{"compound": "Ti₂N", "space_group": "P4₂/mnm, No. 136", "system": "He interstitial defect (Heᵢ), additional low-energy He_i geometry, neighbours Ti ×4 and N ×4, nearest pristine-lattice Ti site at 1.93 Å", "method": "r2SCAN", "Bader charge on He [e]": -0.18, "QTAIM atomic basin volume of He [Å^3]": 4.8}
{"compound": "amorphous Ga-Zn oxide (Ga:Zn = 2:1)", "system": "O atom (neighbours Ga at 1.87 Å (which has 4 O), Ga at 1.91 Å (4 O), Zn at 1.94 Å (4 O); 2.72 Å from the defect) at an O vacancy holding one H (charge 0; as H on metal; the missing O was bonded to 2 Ga and 1 Zn; nearest metals Ga at 1.6 Å, Zn at 1.8 Å, Ga at 3.0 Å, Zn at 3.3 Å and Ga at 3.4 Å)", "method": "LAK on r2SCAN geometries", "remark": "not checked against measurements; a learned potential made the glass; this form is never the stable one in HSE06", "one-third of the trace of the ¹⁷O hyperfine tensor [MHz]": -117, "principal ¹⁷O HFCC (smallest in magnitude) [MHz]": -103, "principal value of A(¹⁷O) with the second-largest magnitude [MHz]": -103, "¹⁷O hyperfine principal value (largest in magnitude) [MHz]": -145}
{"compound": "gas-phase ion-pair formation e⁻ + TeH(hmds) → TeH⁻ + hmds⁺ (rearranged) + e⁻", "system": "hmds: bis(trimethylsilyl)amido", "method": "B2GP-PLYP-D3(BJ)//ωB97X-D3(BJ)", "remark": "not checked against measurements", "thermochemical threshold at 0 K [eV]": 6.00}
{"compound": "SiH₂Cl₂(ads) → SiHCl₂(ads) + H(ads) on Si-terminated CoSi₂(111), iPr-amd-precovered at 1.3 nm⁻²", "system": "1.49 nm² cell, iPr-amd: N,N'-diisopropylacetamidinate", "method": "harmonic transition-state theory on RPBE//rev-vdW-DF2", "lg(k_rev/s⁻¹) at 300 °C, site-normalised, unit coverages": -1.7, "log10 of the reactive sticking probability at 300 °C, assuming no blocking by the layer": -20.1}
{"compound": "a rearranged form of bare β-Si3N4(0001), after adsorbing 2.7 Cl per nm²", "system": "1.50 nm² cell", "method": "r2SCAN+rVV10", "remark": "a rebuilt layer, which a real surface needn't reach; from a provisional projection", "arithmetic mean of the Cl-Si ICOHP over added Cl atoms bonded to 1 Si [eV]": -8.02, "mean Cl-Si bond order (ICOBI) for added Cl bonded to 1 Si": 0.91}
{"compound": "ZrF* → Zr* + F* on Al-terminated D0₂₃-ZrAl₃(110)", "method": "harmonic transition-state theory on optB88-vdW//rev-vdW-DF2", "remark": "the same calculation in rev-vdW-DF2 missed its lab check on barriers", "log10 of the forward rate constant in s⁻¹ at 200 °C": -2.5, "log10 of the forward rate constant in s⁻¹ at 300 °C": 0.0, "log10 of the forward rate constant in s⁻¹ at 400 °C": 1.8, "lg(k_rev/s⁻¹) at 300 °C, site-normalised, unit coverages": 7.0}
{"compound": "CH₃N(C)CHCO(a) → CH₃N(C)CH(a) + CO(a) on the cobalt (0001) surface", "method": "r2SCAN+rVV10//rev-vdW-DF2", "remark": "not checked against measurements", "energy change of the surface reaction, each species adsorbed on its own [eV]": 0.27}
{"compound": "RhAl", "space_group": "Pm3̄m, No. 221", "system": "Cd diffusion by exchange with a vacancy, replacing aluminum, with an aluminum-site vacancy as its partner", "method": "optB86b-vdW on r2SCAN geometries", "remark": "not checked against measurements; activation energies built on it missed their lab check", "migration energy for three-dimensional diffusion [eV]": 2.05, "highest saddle-point energy for solute jumps, relative to the most stable solute–vacancy pair [eV]": 2.05}
{"compound": "BP", "space_group": "F4̄3m, No. 216", "system": "fully relaxed (111)[112̄] shear deformation", "method": "r2SCAN", "shear force per unit deformed area at 21% shear strain [GPa]": 22.9, "shear force per unit deformed area at 24.5% shear strain [GPa]": 24.5, "shear force per unit deformed area at 28% shear strain [GPa]": 25.8, "shear force per unit deformed area at 31.5% shear strain [GPa]": 26.7, "shear force per unit deformed area at 35% shear strain [GPa]": 27.6, "shear force per unit deformed area at 38.5% shear strain [GPa]": 28.5}
{"compound": "Si(110) with every atop Si site capped by one H atom", "system": "ordered monolayer of the alkyne C14H26 (Si-H* + R-C≡CH → Si-CH=CHR*, R = dodecyl), packing density 4.79 molecules/nm², 2 per supercell", "method": "r2SCAN+rVV10 on rev-vdW-DF2 geometries", "remark": "not checked against measurements", "monolayer formation energy per molecule from the uncoated substrate and the vapor (negative values favorable) [eV]": -3.02}
{"compound": "bimolecular gas-phase exchange InF₃ + Ga(CH₃)₃ → In(CH₃)F₂ + Ga(CH₃)₂F", "method": "ωB97X-D3(BJ)", "ΔS_rxn at 298 K and 1 bar [J/(mol K)]": 19.7, "change in zero-point energy on reaction [kJ mol⁻¹]": 2.6}
{"compound": "hydroxylated wurtzite ZnO(0001) surface with 5.6 OH per nm² in bridge sites", "system": "N atom (in C8H24N4Ta; bonded to 2 C and Ta; N-C 1.44 to 1.46 Å, N-Ta 2.10 Å; one of 2 alike) of the adsorbed product of the step O-H* + Ta(NMe2)5 → O-Ta(NMe2)4* + HNMe2, coverage = 0.92/nm2", "method": "r2SCAN+rVV10", "remark": "the slab has an unscreened polarization field; the product may have lower forms", "Δz above the uppermost heavy atom of the adsorbate-free surface [angstrom]": 3.1}
{"compound": "amorphous 2:1:2 indium-gallium-zinc oxide", "system": "O atom (bonded to 2 In and 1 Ga; to 2 In, 1 Ga and 1 Zn without the defect; 2.80 Å from the defect) at an O vacancy holding one H (charge +1; as H on metal; the missing O was bonded to 1 Ga and 3 Zn; nearest metals Zn at 2.0 Å, Zn at 2.2 Å, Ga at 2.3 Å, Zn at 2.7 Å and Zn at 3.3 Å)", "method": "r2SCAN", "remark": "such values missed their lab check; a learned potential made the glass", "¹⁷O quadrupolar coupling constant C_Q [MHz]": 2.38, "η_Q": 0.31}
{"compound": "fluorinated monoclinic HfO₂(1̄11) surface (18.3 F/nm²)", "system": "surface F atom (bonded to Hf; 0.4 Å below the adsorbate-free surface's top heavy atom; one of 2 alike) beside intact adsorbed benzotriazole, coverage = 0.76/nm2", "method": "r2SCAN+rVV10", "remark": "the surface is metastable, as it has a lower form; a bond of the surface opens", "length of the F–Hf bond [angstrom]": 1.90}
{"compound": "amorphous Ga-Zn-O with Ga:Zn = 5:1", "system": "O atom (bonded to 2 Ga and 1 Zn; 2.58 Å from the defect) at an O vacancy (charge +2; the missing O was bonded to 2 Ga and 1 Zn; nearest metals Ga at 1.8 Å, Zn at 2.4 Å, Ga at 2.5 Å, Ga at 3.2 Å and Ga at 3.5 Å)", "method": "HSE06 on r2SCAN geometries", "remark": "such values missed their lab check; a learned potential made the glass", "¹⁷O quadrupolar coupling constant C_Q [MHz]": 4.62}
{"compound": "Cl-terminated Ge(001)-(2×1) except at the reaction site", "system": "reaction SiH3CH3(g) → SiH3* + CH3* (dissociative adsorption) at the two atoms of one dimer (bare Ge and bare Ge), 2.56 nm² supercell", "method": "r2SCAN+rVV10", "remark": "not checked against measurements", "adsorption energy before reaction (negative if bound) [eV]": -0.94, "E(product) − E(separated reactants) [eV]": -1.79}